When the (0001) surface of hexagonal LaH3O3 (space group P63/m) (5.7 Å film) is calculated with HISS, the calculated electronic band gap is 6.18 eV.